Simulation summary

compound	symmetry	case	functional	remark	result
K2InAlSe4	I-42m	-	r²SCAN+rVV10	-	atomic volume 26.8 Å3/atom
CsBiO(SO4)	P-1	-	DFT-r2SCAN	-	magnetization M 0.00 μB per atom
Cs14Ag7Bi6AuCl42	P-1	-	HSEsol	-	mass density 4.33 g cm⁻³; formation energy with respect to competing phases 8 meV atom⁻¹
Mn4Fe8Ru2Si4Bi5	Cmmm	-	DFT-r2SCAN	-	magnetization M 1.55 μB per atom
Ga7TcSi8O28	P2	-	DFT-HSE06	-	calculated band gap 2.60 eV
AgSbSeS	Pnma	-	r²SCAN+D4	-	Wulff-averaged surface energy 0.35 J m-2; percentage of total facet area from the dominant form in the equilibrium morphology 39 %; flatness of the equilibrium crystal shape 1.06; elongation of the Wulff shape 1.05; Wadell sphericity of the Wulff polyhedron 0.92; formation energy at a particle size of 5 nm -0.166 eV per atom
Ba2RuGe3	P-62m	-	DFT-HSE06	-	calculated band gap 0.00 eV
Pr2TeSe2	I-42d	-	DFT-HSE06	4f levels left out	calculated band gap 1.56 eV
VRh4Zn5	Cmmm	-	DFT-r2SCAN	-	atomic volume 13.4 Å3/atom
AgSnSbTe3	P3m1	-	DFT-r2SCAN	-	magnetization M 0.00 μB per atom
V3Se3S	P21/m	-	DFT-r2SCAN	-	B_0 49 GPa
Zn2NiRe2TeO14	P-3	-	r²SCAN+rVV10	-	mass density 6.06 g cm⁻³; formation energy with respect to competing phases 12 meV atom⁻¹; E_coh 4.82 eV per atom
Ra2ZnTeO6	Fm-3m	-	DFT-HSE06	-	atomic volume 14.1 Å3/atom
B2 TiRu	-	-	DFT-r2SCAN	-	modulus of rigidity 118 GPa; E 303 GPa
AlHI2	P21	-	r²SCAN+rVV10	-	mass density 3.58 g cm⁻³; formation energy with respect to competing phases 24 meV atom⁻¹; E_coh 2.74 eV per atom
Ca2Th3Ge3C	P63/mcm	-	DFT-r2SCAN	-	formation energy per atom -0.77 eV per atom
ZrTi2O6	Pbcn	-	DFT-HSE06	-	calculated direct band gap 4.89 eV; calculated fundamental gap including spin–orbit effects 4.86 eV
Cd2GeS4	I-4	(213) facet	DFT-r2SCAN	-	surface energy per unit area 0.56 J m-2
WAs2O7	P21	-	r²SCAN+U	-	modulus of rigidity 19 GPa; E 44 GPa
Y3Ni2RhSb3	I-4m2	-	DFT-r2SCAN	-	atomic volume 21.9 Å3/atom
Rb2BeSiO4	F-43m	-	DFT-r2SCAN	-	mass density 4.20 g cm⁻³; formation energy with respect to competing phases -11 meV atom⁻¹; E_coh 5.29 eV per atom
CsMgP	P4/nmm	-	DFT-r2SCAN	-	magnetization M 0.00 μB per atom
KMo2(PO4)3	P212121	-	r²SCAN+U	-	largest atom-resolved magnetic moment 1.13 Bohr magnetons; magnetisation μ_0M 0.19 T; ferromagnetic stabilization energy relative to the lowest competing magnetic order 1 meV per magnetic atom
CuAl	Pmma	(001) surface, slab: large	DFT-r2SCAN	-	ΔE_Cl* (r2SCAN) -0.95 eV